crystal & system & method & remark & result \\
\hline
gaseous LaCp2(tBu) & - & PBE0-D3(BJ) & - & magnitude of the dipole moment 2.89 D; highest occupied molecular orbital (HOMO) energy -5.12 eV; calculated HOMO-LUMO separation 3.84 eV; zero-point vibrational energy 750.4 kJ/mol; S⦵(298 K) 535 J/(mol K); calculated harmonic wavenumber of the strongest IR absorption band 782 cm^-1 \\
gaseous MoH(cyclo[CH2CHCHCHCHCHCH])(N(SiH3)2)(CO)2 & - & ωB97X-D3(BJ) & - & permanent electric dipole moment (μ) 5.58 D \\
gaseous SnH3Et & - & PBE0-D3(BJ) & - & magnitude of the dipole moment 0.97 D; highest occupied molecular orbital (HOMO) energy -7.82 eV; calculated HOMO-LUMO separation 7.56 eV; zero-point vibrational energy 222.7 kJ/mol; S⦵(298 K) 325 J/(mol K); calculated harmonic wavenumber of the strongest IR absorption band 1925 cm^-1 \\
isolated system of one neutral aluminum atom and one neutral rubidium atom & μ < 0 if Rb is δ−, lowest-energy electronic solution found & scalar-relativistic r2SCAN & - & dipole moment at a separation of 0.2 Å 2.14 D; dipole moment at a separation of 0.25 Å 1.69 D; dipole moment at a separation of 0.3 Å 0.81 D; dipole moment at a separation of 0.35 Å 1.01 D; dipole moment at a separation of 0.4 Å 2.34 D; dipole moment at a separation of 0.45 Å 3.30 D \\
gaseous AlH2Br & - & PBE0-D3(BJ) & - & μD 1.18 D; highest occupied molecular orbital energy -8.26 eV; calculated HOMO/LUMO gap, ΔE(H-L) 6.51 eV; ZPE 36.9 kJ/mol; standard absolute entropy, 298 K 265 J/(mol K) \\
gaseous AlCl3(PMe3) & name: trichloro(trimethylphosphine)aluminium & ωB97M-V without VV10//ωB97X-D3(BJ) & - & magnitude of the dipole moment 7.46 D \\
gaseous BCl(PH3) & name: chloro(phosphine)boron & ωB97M-V without VV10//ωB97X-D3(BJ) & a ground state's spin is unsure & magnitude of the dipole moment 0.93 D \\
isolated system of one neutral gallium atom and one neutral rubidium atom & μ < 0 if Rb is δ−, lowest-energy electronic solution found & scalar-relativistic r2SCAN & - & dipole moment at a separation of 0.6 Å 2.61 D; dipole moment at a separation of 0.7 Å 3.90 D; dipole moment at a separation of 0.8 Å 4.48 D; dipole moment at a separation of 0.9 Å 5.03 D; dipole moment at a separation of 1 Å 5.50 D; dipole moment at a separation of 1.1 Å 5.91 D \\
gaseous triplet Ru(PhEt)(SiH3)2 & PhEt: ethylbenzene & ωB97X-D3(BJ) & a species has a lower, rearranged form; a species is a high-lying triplet, not what would really form & permanent electric dipole moment (μ) 6.27 D \\
gaseous ZrCl4(thf) & thf: tetrahydrofuran & PBE0-D3(BJ) & - & magnitude of the dipole moment 6.84 D; highest occupied molecular orbital (HOMO) energy -8.67 eV; calculated HOMO-LUMO separation 6.50 eV; zero-point vibrational energy 326.6 kJ/mol; S⦵(298 K) 503 J/(mol K); calculated harmonic wavenumber of the strongest IR absorption band 399 cm^-1 \\
gaseous Ir(thd) & name: (2,2,6,6-tetramethyl-3,5-heptanedionato)iridium & ωB97M-V without VV10//ωB97X-D3(BJ) & - & magnitude of the dipole moment 2.20 D \\
gaseous InMe(SiMe3) & name: methyl(trimethylsilyl)indium & ωB97M-V without VV10//ωB97X-D3(BJ) & - & magnitude of the dipole moment 0.92 D \\